According to DFT (LDA), Sr2SiO4 (I4/mmm) has a m_e* of 0.54 m_e.
At the PBEsol+D4 level, Al2NP (P-4m2) (remark: without LO-TO splitting) shows a highest optical phonon frequency at Γ of 637 1/cm.